1. Hf4Sn2SiGeO16 in Pmmm, +0.5% uniaxial strain along [010]: PBE mean electron effective mass 0.35 m_e
2. lead tin titanium oxide (Pb2SnTiO6) in No. 99: PBE0 calculated smallest direct gap 4.026 eV
3. Al4P3As in Amm2, +2.4% uniaxial strain along [010], other dimensions held: r²SCAN static dielectric constant 9.8
4. titanium iridium oxide (TiIrO3) in No. 161: PBE density of states within about 0.2 eV of the Fermi level 0.912 states/eV per atom